Simulation summary

| Formula | Symmetry | Theory | Largest altermagnetic band splitting [eV] | Average altermagnetic spin splitting [eV] | Energy by which the lowest altermagnetic ordering is favored over its best non-AM competitor [meV per magnetic atom] |
|---|---|---|---|---|---|
| WOsLiO6 | No. 113 | r2SCAN meta-GGA | 0.71 | 0.167 | -0.6 |
| monoclinic FeNa3F6 | - | r2SCAN+U | 0.02 | 0.006 | 0.0 |